{"formula": "Cu0.1Ag0.9InTe2", "sg": "I-42d", "case": "random alloy", "xc": "HSE06", "calculated band gap with spin-orbit coupling [eV]": 0.80, "calculated gap bowing [eV]": 0.10}
{"formula": "cation-ordered rock salt lithium orthoniobate", "case": "Nb antisite on the Li site (NbLi)", "xc": "HSE06", "zero phonon line (hole capture at charge +3) [eV]": 3.02, "relaxation energy (hole capture at charge +3) [eV]": 1.30, "mean phonon energy (hole capture at charge +3) [meV]": 69, "lower bound on the Huang Rhys factor (hole capture at charge +3)": 19.0, "classical barrier to nonradiative capture (hole capture at charge +3) [eV]": 0.56, "emission peak if radiative (hole capture at charge +3) [eV]": 1.71}
{"formula": "Mn2ErO5", "sg": "Pbam", "case": "(100) slab, O termination above O and Er, from the bulk band edges", "xc": "HSE06", "remark": "4f levels left out", "ionization potential [eV]": 6.62}
{"formula": "Hf0.143Pt0.857Se2", "sg": "P-3m1", "case": "configurationally random alloy", "xc": "r2SCAN+rVV10", "formation energy [eV/atom]": -0.57}
{"formula": "TaMoN", "sg": "P4/nmm", "case": "dilute Si solute", "xc": "r2SCAN", "remark": "it replaces Mo", "heat of solution at saturation [eV]": 2.30, "change of volume [Å³ per solute atom]": -2.1}
{"formula": "In3Ru", "sg": "P4_2/mnm", "case": "(100) slab, a half-occupied layer of In termination above RuIn2, from the bulk band edges", "xc": "r2SCAN", "electron affinity [eV]": 3.78}
{"formula": "2H-molybdenum ditelluride", "case": "N-on-Te substitution (NTe)", "xc": "r2SCAN+rVV10 with HSE06 band edges", "unpaired electrons (charge 0)": 1, "unpaired electrons (charge -1)": 0.00}
{"formula": "Sn3TeSe8", "sg": "R-3m", "case": "Sb-on-Te substitution (SbTe), growth conditions most conducive to defect formation", "xc": "r2SCAN+rVV10 with HSE06 band edges", "remark": "further charges may be stable", "formation energy with Fermi level in mid gap [eV]": 0.07}
{"formula": "RhNb", "sg": "P2/m", "case": "(100) slab, a half-occupied layer of Rh termination above RhNb", "xc": "r2SCAN", "outer atoms move out from slab middle (Rh) [Å]": -0.21}
{"formula": "diamond cubic silicon", "case": "complex formed by N on a lattice site and Ni in an interstitial position (N_Si–Ni_i)", "xc": "HSE06", "remark": "the host may rearrange around N_Si–Ni_i(0); the host may rearrange around N_Si–Ni_i(-1)", "transition level above valence band (0/-1) [eV]": 0.48, "transition level below conduction band (0/-1) [eV]": 0.66}
{"formula": "UCoBa2O6", "sg": "Fm-3m", "case": "(111) slab, a half-occupied layer of Co termination above BaO3", "xc": "r2SCAN+U", "moment within spheres of topmost atoms (Co) [μB]": 2.33}
{"formula": "Ba3Sb4O", "sg": "P2_1/c", "case": "(011) slab, Sb termination above Sb and Sb, from the bulk band edges", "xc": "r2SCAN+rVV10", "electron affinity [eV]": 3.14}
{"formula": "ZnAlAsS", "sg": "R3m", "case": "Zn vacancy, in the growth that favours it most", "xc": "r2SCAN with HSE06 band edges", "remark": "further charges may be stable", "formation energy with Fermi level at valence band top (charge -1) [eV]": 2.49, "formation energy with Fermi level at valence band top (charge -2) [eV]": 3.63}
{"formula": "Ta3GaC2", "sg": "P63/mmc", "case": "dilute O solute on C's site", "xc": "r2SCAN", "remark": "with a chemical potential of -0.97 eV for the replaced atom", "heat of solution from its element [eV]": -2.13}
{"formula": "Ba2SrSeO6", "sg": "Fm-3m", "case": "interstitial H", "xc": "r2SCAN with HSE06 band edges", "remark": "further charges may be stable", "zero phonon line (hole capture at charge -1) [eV]": 3.01, "relaxation energy (hole capture at charge -1) [eV]": 1.18, "emission peak if radiative (hole capture at charge -1) [eV]": 1.83, "emission width at 300 K (hole capture at charge -1) [eV]": 0.73}
{"formula": "Al20V2Y", "sg": "Fd-3m", "case": "(111) slab, 3 Al termination above 3 Al and 6 Al", "xc": "r2SCAN", "work function [eV]": 4.47}
{"formula": "brannerite-type zinc metavanadate", "case": "(201) slab, O termination above O, from the bulk band edges", "xc": "HSE06", "ionization potential [eV]": 9.46}
{"formula": "CuAu-I ordered GaInAs2", "case": "Ga monovacancy (VGa), growth conditions most conducive to defect formation", "xc": "r2SCAN+rVV10 with HSE06 band edges", "remark": "further charges may be stable", "formation energy with Fermi level at valence band top (charge +1) [eV]": 1.77, "formation energy with Fermi level at valence band top (charge 0) [eV]": 2.40, "formation energy with Fermi level at valence band top (charge -1) [eV]": 3.03, "formation energy with Fermi level at valence band top (charge -2) [eV]": 3.46, "formation energy with Fermi level at valence band top (charge -3) [eV]": 3.94}
{"formula": "ferroelectric LN", "case": "Al-on-Li substitution (AlLi)", "xc": "DD-RSH-CAM", "remark": "further charges may be stable", "zero phonon line (hole capture at charge +1) [eV]": 4.96, "relaxation energy (hole capture at charge +1) [eV]": 0.87, "mean phonon energy (hole capture at charge +1) [meV]": 94, "lower bound on the Huang Rhys factor (hole capture at charge +1)": 9.2, "classical barrier to nonradiative capture (hole capture at charge +1) [eV]": 4.85, "emission peak if radiative (hole capture at charge +1) [eV]": 4.10}
{"formula": "FeBi4S7", "sg": "C2/m", "case": "(001) slab, S termination above Bi, from the bulk band edges", "xc": "r2SCAN", "ionization potential [eV]": 4.77}
{"formula": "Al3MnSc3Si2", "sg": "P-62m", "case": "neutral Sc monovacancy (VSc), Sc-rich chemical potentials", "xc": "r2SCAN", "formation energy [eV]": 3.29}
{"formula": "GaMg2CuS4", "sg": "I-42m", "case": "F-on-S substitution (FS), growth conditions most conducive to defect formation", "xc": "r2SCAN with HSE06 band edges", "formation energy with Fermi level in mid gap [eV]": 1.59}
{"formula": "scheelite SrWO4", "sg": "I41/a", "case": "interstitial W", "xc": "r2SCAN with HSE06 band edges", "remark": "further charges may be stable", "transition level above valence band (+4/+3) [eV]": 1.90, "transition level below conduction band (+4/+3) [eV]": 4.14, "transition level above valence band (+3/+2) [eV]": 2.46, "transition level below conduction band (+3/+2) [eV]": 3.58, "transition level above valence band (+2/+1) [eV]": 3.52, "transition level below conduction band (+2/+1) [eV]": 2.53}
{"formula": "GaGd3O6", "sg": "Cmc2_1", "case": "(010) slab, 2 O termination above O", "xc": "r2SCAN", "filled surface states above valence top [eV]": 0.58, "empty surface states below conduction bottom [eV]": 0.62, "tensile surface stress averaged over directions [N/m]": 1.2}